Calculated properties

r²SCAN run on Cu2SiSeS2 (Imm2, No. 44) finished: lattice thermal conductivity κa at 300 K from r2SCAN BTE calculations = 6.17 W/m-K, κ_lat,b (300 K, BTE, r2SCAN) = 4.52 W/m-K, c-axis lattice thermal conductivity at 300 K from the Boltzmann transport equation with r2SCAN = 4.13 W/m-K, thermal-conductivity-weighted median phonon mean free path at 300 K from r2SCAN BTE calculations = 143.4 nm, r2SCAN-BTE orientationally averaged lattice thermal conductivity at 300 K in the isotopically pure limit = 4.99 W/m-K, proportion of the scattering of heat-conducting phonons due to four-phonon processes at 300 K with the r²SCAN meta-GGA = 14.1 %